Calculated properties

[HISS+SOC] LaIrAg in Imma, #74: mean atomic volume = 20 Å³/atom
[HSE03] MoCo4Al5 in P4/mmm, #123, (001) plane strained biaxially by +2.4%: calculated band gap = 0.0 eV
[HSE06] In4BiS3 in I4/mmm, #139, under 6 GPa: electronic density of states near the Fermi level (within about 0.2 eV) = 0.292 states/eV per atom
[PBEsol] Ga4BSbAs4 in Imm2: formation enthalpy = -0.1 eV atom⁻¹
[PBEsol] Cs3NiO2 in P42/mnm, #136: calculated band gap = 0.0 eV
[PBEsol] MoRuCo in P63/mmc, #194, with the lattice vectors of TaRuCo: highest spin moment of any atom = 0.000 Bohr magnetons
[TM] Hf2ZrPd4Ge2Si2 in Immm, #71 (remark: doubtful: it includes the strain energy of another functional's geometry): formation enthalpy = -0.9 eV atom⁻¹
[OFR2] In2B2As3Sb in Fmm2, #42, under 2 GPa: mean atomic volume = 21 Å³/atom
[HSE06] NbPt in P4/nmm, #129 (remark: doubtful: it includes the strain energy of another functional's geometry): formation enthalpy = -0.7 eV atom⁻¹
[LDA+U] CsInVCl6 in P312, #149, parallel spins: highest spin moment of any atom = 2.376 Bohr magnetons
[LDA] Sc3CoAg2 in P4/mmm, #123: electronic density of states near the Fermi level (within about 0.2 eV) = 0.906 states/eV per atom, highest spin moment of any atom = 0.000 Bohr magnetons
[PBEsol] silver tetracyanoborate in P-43m, #215, (001) plane strained biaxially by -1.6%: mean atomic volume = 18 Å³/atom